Calculated properties

compound & space group & system & functional & remark & substitution energy E_sub [eV] \\
\hline
ordered GaP0.75Sb0.25 & P1, #1 & point defect Sn_{Sb}, on 1 of 4 sublattice sites & r2SCAN+D3(BJ) & - & 0.90 \\
Cr3Si-type PtTi3 & - & point defect Ir_{Ti}, on 1 of 24 sublattice sites & PET-OMAD-S (machine-learned potential) & - & -0.80 \\
Fe2Al3Si & Fd-3m & Ga substituting for Si, 1 in 4 & r2SCAN+rVV10 & - & 1.03 \\
BiYO3 & R3c, #161 & point defect Si_{Bi}, on 1 of 6 sublattice sites & DFT-r2SCAN & - & -0.56 \\
In5CoLa & P4/mmm, #123 & point defect Mn_{Co}, on 1 of 4 sublattice sites & DFT-PBEsol & - & 0.62 \\
ordered HgS0.5Se0.5 & I-42d, #122 & point defect Bi_{Se}, on 1 of 10 sublattice sites & DFT-PBEsol & - & 1.62 \\
Al2In2AsSb3 & Cm, #8 & point defect P_{As} (next to 3 Al and 1 In), on 1 of 6 sublattice sites & DFT-r2SCAN & - & 0.18 \\
CuNpPO & P4/nmm, #129 & point defect Lu_{Np}, on 1 of 8 sublattice sites & DFT-PBEsol & - & -1.12 \\
B3P2Sb & P3m1, #156 & point defect Te_{P} (site 4 of 4), on 1 of 16 sublattice sites & DFT-r2SCAN & - & 2.97 \\
Al9Y2Ca & R-3m, #166 & point defect Sr_{Y}, on 1 of 8 sublattice sites & DFT-HSE06 & - & 1.23 \\
AgSrO2 & P4/mmm, #123 & point defect S_{O}, on 1 of 16 sublattice sites & DFT-HSE06 & doubtful: it includes the strain energy of another functional's geometry & 1.74 \\
Cu2HgSiSe4 & Pmn21 & Ge substituting for Si, 1 in 4 & DFT-r2SCAN & - & 0.47 \\
MnSe & I-4m2, #119 & point defect Al_{Mn}, on 1 of 16 sublattice sites & AM05 & doubtful: it includes the strain energy of another functional's geometry & -0.32 \\
Al4TaTi & Cmcm, #63 & point defect Sc_{Ti}, on 1 of 6 sublattice sites & DFT-HSE06 & - & -0.09 \\
AlIn5P3Sb3 & Cm, #8 & point defect Bi_{Sb} (next to 4 In), on 1 of 9 sublattice sites & SCAN+rVV10 & doubtful: it includes the strain energy of another functional's geometry & 0.36 \\
IrLa2Ca2 & P2/m, #10 & point defect Rh_{Ir}, on 1 of 6 sublattice sites & optB88-vdW & doubtful: it includes the strain energy of another functional's geometry & 0.06 \\
Sr5Ge2Si & I4/mcm, #140 & point defect Pb_{Si}, on 1 of 4 sublattice sites & DFT-PBEsol & doubtful: it relaxed to a cell whose proportions differ from the given one's by over 8% & -0.79 \\
WC-type MoC & - & point defect Rh_{Mo}, on 1 of 18 sublattice sites & DFT-r2SCAN & - & 1.89 \\
AlCo2Si2 & P-3m1, #164 & point defect In_{Al}, on 1 of 9 sublattice sites & DFT-r2SCAN & - & 2.20 \\
YLuO3 & Cm & Ba substituting for Lu (site 2 of 3), 1 in 6 & DFT-r2SCAN & - & 5.34 \\
GeSiC3 & R-3m, #166 & point defect P_{Si}, on 1 of 8 sublattice sites & PET-OMat-S (machine-learned potential) & - & 0.82 \\
Li8N2Te & I41md & P substituting for Te, 1 in 4 & optPBE-vdW & - & 1.83 \\
Pd6MnHf & P4/mmm, #123 & point defect Pt_{Pd} (next to 4 Hf and 8 Pd), on 1 of 24 sublattice sites & MACE-MPA-0 (machine-learned potential) & - & -0.31 \\
GeS2 & P42/nmc & Mg substituting for Ge, 1 in 8 & r2SCAN+rVV10 & doubtful: it includes the strain energy of another functional's geometry & 0.07 \\